1. MgPdAu6 (I4/mmm): EAM (force field) isotropic shear modulus μ (Hill approximation) 28.13 GPa, polycrystalline Young's modulus (Hill) 79.29 GPa, elastic stiffness constant C11 162.8 GPa, elastic stiffness constant C12 135.9 GPa, elastic stiffness constant C13 136.4 GPa, elastic stiffness constant C33 166.8 GPa
2. Ga5AlN4As2 (Cm): PET-OMat-S (machine-learned potential) isotropic shear modulus μ (Hill approximation) 58.91 GPa, polycrystalline Young's modulus (Hill) 149.9 GPa, Poisson's ratio ν_H in the Hill approximation 0.273, longitudinal wave velocity of the polycrystalline aggregate 5.876 km s⁻¹, shear sound speed (polycrystalline) 3.285 km s⁻¹, Debye temperature from elastic constants 444.1 K
3. Hf2Co3Si4 (P-3m1): PET-OMat-S (machine-learned potential) isotropic shear modulus μ (Hill approximation) 40.22 GPa, polycrystalline Young's modulus (Hill) 110.1 GPa, elastic stiffness constant C11 192.7 GPa, elastic stiffness constant C12 97.09 GPa, elastic stiffness constant C13 125.2 GPa, elastic stiffness constant C33 179.0 GPa
4. Pt2Mg3 (P-3m1): PET-OMat-S (machine-learned potential) isotropic shear modulus μ (Hill approximation) 36.34 GPa, polycrystalline Young's modulus (Hill) 95.42 GPa, elastic stiffness constant C11 129.4 GPa, elastic stiffness constant C12 64.20 GPa, elastic stiffness constant C13 55.34 GPa, elastic stiffness constant C33 157.7 GPa